With PBEsol ΔSCF on r²SCAN+rVV10 geometries, we obtain for a surface Ir atom (bonded to 9 Ir, and to Si of the adsorbate; 0.1 Å above the adsorbate-free surface's top heavy atom) beside intact adsorbed SiBr4 on clean (111) surface of iridium (at a coverage of 0.98/nm²) (remark: its lab check passed, but had no case like this; at best metastable, as a reacted form is lower) an Ir 4f7/2 core-level binding energy (CLBE, Fermi-level reference, aligned to one measured peak) of 60.49 eV and an iridium 4f7/2 core-electron binding energy shift (ΔCEBE) from the same level in the substrate of -0.32 eV.